DFT results

Calculations on the hcp Ru (11-22)[1-100] symmetrical tilt grain boundary containing Mn (with 1.06 solute atoms per square nanometre) with r2SCAN meta-GGA (remark: this method missed its lab check; the functionals disagree on the sign) yield a lowest segregation energy E_seg,min with respect to the most stable solute site in bulk Ru (negative if bound) of -0.18 eV.